crystal  symmetry  system  theory  remark  result
Co3Al2B2  Cmmm, #65  -  MACE-MPA-0 (machine-learned potential)  without LO-TO splitting  highest optical phonon frequency at Γ 801 1/cm
Sr2SnCl8  C2/m, #12  -  HSE06  -  strong optical absorption onset E_onset at 10 μm⁻¹ 5.080 eV; reflectance R at λ = 589 nm 8.020 %; optical constant n at 589 nm 1.790; k at 589 nm 0.000; optical constant n at 193 nm 2.041; k at 193 nm 0.032
PbZnTe2  Amm2, #38  -  HSE06  -  theoretical E_g 0.00 eV
CuCo2CrO4  C2/m, #12  (001) in-plane biaxial strain of +2.4%  PBEsol  -  lattice constant a 11.76 Å; unit-cell parameter b 2.916 Å; cell length c 4.829 Å; mass density 6.065 g/cm³; mean NN distance 1.907 Å; min. Cu–1NN distance 1.910 Å